crystal; symmetry; case; method; remark; result
gas-phase dissociative ionization e⁻ + Ni(CO)2(CNMe) → Ni(CO)2 + CNMe⁺ + 2 e⁻; -; CNMe: methyl isocyanide; ωB97M-V//ωB97X-D3(BJ); not checked against measurements; thermochemical threshold energy at 0 K 12.87 eV
am-Ga2O3; -; "H atom (nearest O at 0.978 and 2.61 Å; its O has Ga at 1.89 Å (which has 4 O), Ga at 2.11 Å (5 O)) at interstitial H (charge 0; as a hydroxyl; nearest metals Ga at 2.4 Å, Ga at 2.6 Å, Ga at 2.6 Å, Ga at 3.2 Å and Ga at 3.2 Å)"; DFT (r2SCAN); "not checked against measurements; a learned potential made the glass; this form is never the stable one in HSE06"; "isotropic ¹H hyperfine coupling -12 MHz; principal ¹H hyperfine value (smallest in size) 7.4 MHz; principal ¹H hyperfine value (middle in size) -16.8 MHz; principal ¹H hyperfine value (largest in size) -26.7 MHz"
ordered Hf0.5Zr0.5O2; Pc, no. 7; complex of a hydrogen interstitial defect and interstitial oxygen, polar orthorhombic phase, Hf and Zr in alternate (001) planes, charge 0, spin 1/2, about C1 symmetry, nucleus: O with 2 O at 2.05 to 2.30 Å, 2 Hf at 2.08 to 2.13 Å and 1 Zr at 2.23 Å, part of the defect and with the most spin; hybrid DFT (HSE06); this charge is never the stable one; "principal ¹⁷O hyperfine value (smallest in size) 35.8 MHz; principal ¹⁷O hyperfine value (middle in size) 37.0 MHz; principal ¹⁷O hyperfine value (largest in size) -237 MHz; core-polarization part of the isotropic ¹⁷O hyperfine coupling 78.7 MHz"
anatase TiO2 (112) (bulk I41/amd, free-standing slab, 6 cation layers); -; each face with 1 extra O in peroxide form per 29 Å² surface cell; r²SCAN+rVV10; not checked against measurements; "mean bond length in cation layer 1 (counted from the surface, mean of both faces) 1.910 Å; mean bond length in cation layer 2 (counted from the surface, mean of both faces) 1.941 Å; mean bond length in cation layer 3 (counted from the surface, mean of both faces) 1.945 Å"
amorphous InGaZnO4 (cooled at 270 K/ps); -; "In atom (bonded to 5 O; 3.05 Å from the defect) at interstitial H (charge +1; as a hydroxyl; nearest metals Zn at 2.4 Å, Zn at 2.5 Å, Ga at 2.6 Å, In at 2.8 Å and Zn at 2.8 Å)"; DFT (r2SCAN); "such values missed their lab check, which had only other elements; a learned potential made the glass; includes a lasting rearrangement of the glass"; "quadrupole coupling C_Q of ¹¹⁵In -161 MHz; field-gradient asymmetry η 0.86"
a-SiO2 slab with 4.1 surface OH per nm²; -; "reaction O-H* + MoOCl4 → O-MoOCl3* + HCl at a full inhibitor layer of bis(dimethylamino)dimethylsilane (bound by SiMe2(NMe2)2 + H* → SiC4H12N* + C2H7N; 2.1 per nm²), in-plane cell area 1.45 nm²"; r²SCAN+rVV10; "one patch of a glass that a learned potential made; the slab has a lower form"; "Bader charge of the reacting Mo atom at the transition state 2.37 e; Bader charge of the reacting Cl atom at the transition state -0.62 e"
the gas-phase ligand exchange Mo(CH2CHCH2)Cp(CO)2 + Al(CH3)3 → Mo(CH2CHCH2)(CH3)(CO)2 + Al(CH3)2Cp; -; -; PBE0-D3(BJ)//ωB97X-D3(BJ); not checked against measurements; reaction enthalpy at 298 K 208.2 kJ/mol
elementary step SiICH3* → SiCH3* + I* on the Si-terminated (011) surface of PtSi (axes b < a < c); -; -; rev-vdW-DF2; not checked against measurements; reaction energy (each species adsorbed separately) -0.41 eV
dissociative electron ionisation of an isolated TiHF molecule into TiF⁺, atomic hydrogen and 2 outgoing electrons; -; -; r²SCAN-D4//ωB97X-D3(BJ); not checked against measurements; thermochemical threshold energy at 0 K 9.87 eV
rhodium metal; Fm-3m, no. 225; randomly distributed P_Rh substitutional defects, concentration of 2.9 per 100 host sites, no thermal vibrations, isotropic average; PBEsol + Kubo-Greenwood; not checked against measurements; "residual resistivity 11.7 μΩ cm; residual resistivity per defect concentration 4.1 μΩ cm per % of sites"
Σ11 (441)/(-2-25)[1-10] asymmetric tilt grain boundary in bcc Ta; -; -; DFT (r2SCAN); may depend on the cell's size; radius of the largest interstitial hole, to the nearest nucleus 2.14 Å
second transition state in the aqueous oxidation of the Si-Si bond of SiH2(OH)-Si(SiH3)2GeH3 (a cluster model of SiGe) by peracetic acid; -; "3 further explicit waters, etchant at 1 mol/L, multistep oxidation; at this point: Si-O forms, Si-Si breaks and O-O breaks"; B3LYP-D4/C-PCM; -; "Si-Si distance (bond to the leaving group) 2.429 Å; magnitude of the imaginary frequency 360 cm-1"
perovskite SrTiO3 with 2 Sc substituting for Ti and 1 O vacancy per 8 formula units; -; most stable of the configurations tested, unstressed, P1 space group; DD-PBE0 on r²SCAN+rVV10 geometries; not checked against measurements; computed band gap 4.2 eV
gaseous CuCl2; -; -; PBE0-D3(BJ); -; "dipole moment 0.00 D; HOMO energy -8.86 eV; computed HOMO-LUMO gap 2.87 eV; zero-point energy 6.3 kJ/mol; standard entropy at 298 K 282 J/(mol K); harmonic wavenumber of the strongest infrared band 513 cm-1"
bare (0001) face of ruthenium; -; "reaction Hf(NMe2)4 → C8H23HfN4* + H* (by C-H scission; Hf(NMe2)4 = tetrakis(dimethylamido)hafnium) at a full inhibitor layer of hexafluoroacetylacetone (enol) (bound by Hhfac → C5HO2F6* + ½ H2; 2.5 per nm²), 1.57 nm² surface unit cell, gas-phase pressure of 10 Pa"; transition-state theory on r²SCAN+rVV10; "not checked against measurements; a product has no bond to the surface, and might desorb; the inhibitors move aside, over an unknown barrier; with estimated vibrations"; log10 of the reverse rate constant in s⁻¹ (250 °C) 2.0
monoclinic zirconium dioxide; P21/c, no. 14; antimony substitutional on zirconium, charge state -1; DFT (r2SCAN); such values missed their lab check, which had only other elements; "initial-state Zr 3d binding-energy shift from the perfect crystal (one atom 3.3 Å from the defect's centre) -0.13 eV; initial-state Zr 3d binding-energy shift from the perfect crystal (one atom 3.4 Å from the defect's centre) -0.17 eV; initial-state Zr 3d binding-energy shift from the perfect crystal (mean over 2 atoms 3.5 Å from the defect's centre) -0.21 eV; initial-state Zr 3d binding-energy shift from the perfect crystal (mean over 2 atoms 3.6 Å from the defect's centre) -0.21 eV; initial-state Zr 3d binding-energy shift from the perfect crystal (one atom 3.7 Å from the defect's centre) -0.24 eV; initial-state Zr 3d binding-energy shift from the perfect crystal (mean over 2 atoms 4.1 Å from the defect's centre) -0.24 eV"
amorphous Si3N4 with 4.3 NH2 and 4.3 NH per 100 Å² of surface; -; reaction N-H* + HfCpCl3 → N-Hf(C5H5)Cl2* + HCl (HfCpCl3 = trichloro(cyclopentadienyl)hafnium), 1.16 nm² surface unit cell, gas-phase pressure of 10 Pa; transition-state theory on rev-vdW-DF2//r²SCAN+rVV10; "this method missed its lab check on sticking probabilities; its edge-sharing tetrahedra may be unusually reactive; one patch of a glass that a learned potential made; the slab has a lower form"; "Arrhenius activation energy of the reaction from the adsorbed state (250 °C) 0.67 eV; log10 of the rate constant of the reaction from the adsorbed state in s⁻¹ (250 °C) 5.7; log10 of the reaction probability per collision (250 °C) -3.0"
a regular Hf-O bond near the interface of amorphous HfO2 on amorphous InGa3Zn2O8; -; 3.0 Å into the amorphous HfO2 from interface 1, total charge 0, reaction: Hf-O + H2 → Hf-H + H-O; r²SCAN+rVV10; "one path at one site in one model; the products have a lower arrangement; not checked against measurements"; energy of the final state relative to the neutral site alone and H2 in the gas 1.27 eV
amorphous SiO2 with one OH group to six Si (modelled as Si36O75H6); -; one Xe atom, at one cell's lowest site, centred 3.24 Å from the nearest atom of the undisturbed glass, closest contact Xe to O 3.29 Å; r²SCAN on r²SCAN+rVV10 geometries; "not checked against measurements; the glass is a bond-switching model"; solution energy (from the free gas, negative if bound) 0.05 eV
clean (100) surface of silicon with p(2×2) ordering of buckled dimers; -; "W atom (in C5O5W; bonded to 5 C, and to Si of the surface) of reacted W(CO)6 (split into C5O5W (on Si) and CO (on Si)), areal coverage of 0.85 per square nanometer"; r²SCAN ΔSCF on r²SCAN+rVV10 geometries; "its lab check passed, but had no case like this; its calibration, in a metal, may not carry over; other products may be lower; less sure for a transition metal in a compound"; core-level W 4f7/2 binding energy (from the vacuum level of the adsorbate-free surface, calibrated to one measured line) 36.62 eV
gas-phase dissociative ionization e⁻ + Ir(EtCp)(CO) → Ir(EtCp)⁺ + CO + 2 e⁻; -; -; B2GP-PLYP-D3(BJ)//ωB97X-D3(BJ); "not checked against measurements; a ground state's spin is unsure"; thermochemical threshold energy at 0 K 9.25 eV
the reaction CH2C(C)O* + O* → CHC(C)O* + OH* on Mo(111); -; -; rev-vdW-DF2; the barrier may be too low, as DFT didn't follow the whole path; "C-H distance in the transition state (breaking bond) 1.53 Å; H-O distance in the transition state (forming bond) 1.11 Å; magnitude of the transition state's imaginary frequency (rigid slab) 531 cm-1; net Bader charge on the adsorbate in the transition state -2.68 e; zero-point correction to the forward barrier -0.15 eV"
gaseous SiCl3(Me-amd); -; name: trichloro(N,N'-dimethylacetamidinato)silane; ωB97M-V without VV10//ωB97X-D3(BJ); -; dipole moment 7.36 D
amorphous oxide of In and Ga in the atomic ratio 1:2; -; Ga atom (bonded to 6 O at 1.86 to 2.24 Å), pristine, quenched model 1; DFT (r2SCAN); "such values missed their lab check; a learned potential made the glass"; "quadrupole coupling C_Q of ⁷¹Ga -26.7 MHz; field-gradient asymmetry η 0.55"
B–Tl pair (neutral atoms, isolated); -; state: lowest found, energy reference: free atoms; scalar-relativistic PBE0; "not checked against measurements; lacks spin-orbit coupling, which matters here"; "interaction energy (1.4 Å apart) 8.565 eV; interaction energy (1.5 Å apart) 4.910 eV; interaction energy (1.6 Å apart) 2.457 eV; interaction energy (1.8 Å apart) -0.234 eV; interaction energy (2 Å apart) -1.298 eV"
one Ni atom on a free-standing pristine NbS2 monolayer with the trigonal prismatic 1H structure; -; at the saddle point for penetration through the sheet; rev-vdW-DF2; -; "distance from the sheet's mid-plane 0.21 Å; Bader charge of Ni 0.11 e; Hirshfeld moment of Ni 0.00 μB; net spin moment 0 μB; shortest Ni-S distance 2.16 Å; shortest Ni-Nb distance 2.46 Å"
the gas-phase reaction MgCl(hmds) → MgCl + hmds; -; hmds: bis(trimethylsilyl)amido; ωB97M(2)//PBE0-D3(BJ); not checked against measurements; bond dissociation enthalpy at 298 K 389.9 kJ/mol
4H-silicon carbide; -; silicon antisite on the carbon site, 4H polytype, charge +1, spin 1/2, on the quasi-cubic site of C, about C1 symmetry, nucleus: Si with 4 C at 1.88 to 1.91 Å, 4.8 Å from the atom with the most spin; DD-PBE0 on HSE06 geometries; -; net spin on the atom (in its Voronoi cell) 0.016 electrons
attack of the F⁻ ion on Si(SiH3)3–Cl (a cluster mimicking halogen-etched silicon) with Si–Cl bond cleavage under aqueous conditions; -; 3 additional explicit H₂O, etchant at 1 mol L⁻¹, associative reaction path; ωB97M-V/SMD//B3LYP-D4; "this method missed its lab check; no saddle was found, so a constrained structure stands in for it; in ωB97M-V/SMD it lies below a neighboring minimum, so is no barrier from that side"; Gibbs energy of the first transition state relative to the separated reactants (Si-F forms, 25 °C) 29.0 kJ/mol
c-boron nitride; -; zinc interstitial defect, q = +2, n_def = 1 × 10²⁰ cm⁻³, no scattering by free carriers; HSE06 (partly with r²SCAN force constants) + T-matrix and Boltzmann transport; "the same calculation in r2SCAN missed its lab check on dopants that give free carriers; the defect's scattering is probably a little low; from a small supercell, whose images affect the defect strongly"; "lattice thermal conductivity at 200 K 422 W/(m K); lattice thermal conductivity at 400 K 238 W/(m K); lattice thermal conductivity at 600 K 209 W/(m K)"
a-HfO2 slab with 6.7 surface OH per nm²; -; "reaction [C5H7O2]* + Hf(OtBu)4 → OtBu* + [C5H7O2]Hf(OtBu)3* (Hf(OtBu)4 = tetrakis(tert-butoxo)hafnium) at a full inhibitor layer of acetylacetone (enol) (bound by Hacac + OH* → C5H7O2* + H2O; 3.3 per nm²), less one molecule per cell,, 1.19 nm² surface unit cell, gas-phase pressure of 10 Pa"; transition-state theory on HSE06-D3(BJ)//r²SCAN+rVV10; "not checked against measurements; an unconfirmed saddle; crowded by its periodic images; one patch of a glass that a learned potential made; the product can fall back, so it assumes a further step that takes 1 s; with estimated vibrations"; "log10 of the net rate per site in s⁻¹, ignoring competing reactions (150 °C) -22.2; log10 of the net rate per site in s⁻¹, ignoring competing reactions (250 °C) -22.1; log10 of the net rate per site in s⁻¹, ignoring competing reactions (350 °C) -22.0"
H2 on the Si-terminated (110) surface of Mo5Si3; -; -; r²SCAN+rVV10//rev-vdW-DF2; the same calculation in rev-vdW-DF2 missed its lab check; adsorption energy (negative if bound) -0.05 eV